Simulation summary

Compound, Symmetry, Method, Result
C₉H₂₁Bi, "Pc, monoclinic", r²SCAN+rVV10, "hole effective mass at 3° from the a axis 1.1 mₑ; b-axis hole mass mh,b 18 mₑ; mh at 3° to the (001) plane normal 19 mₑ"
HfTiB4, Immm, r2SCAN, density of states at the Fermi energy including spin-orbit interaction 0.11 per eV per atom; E_coh with spin-orbit coupling 6.97 eV atom⁻¹
F₆MnRb₄, "R3̄c, rhombohedral", r²SCAN+U, depth of the other spin channel's band edge below the valence band maximum 2.79 eV; spin splitting between the conduction band edges 0.17 eV
AgCrS₃Sn, "Cmcm, orthorhombic", r2SCAN, "b-axis hole mass mh,b 0.58 mₑ; mh* along c 1.3 mₑ; m*h,a 2.0 mₑ"
CaO₆PaRa₂, "C2/m, monoclinic", r2SCAN, formation enthalpy -3.18 eV atom⁻¹
InLaOSe₂, "Aem2, orthorhombic", r²SCAN with spin–orbit coupling, r2SCAN gap with SOC 1.17 eV
In₂RhSc, "Cmcm, orthorhombic", r2SCAN, worst-axis ρ0λ 17.3 ×10⁻¹⁶ Ω m²
C2H4N4S, P21/c, HSE06, calculated bandgap energy 4.47 eV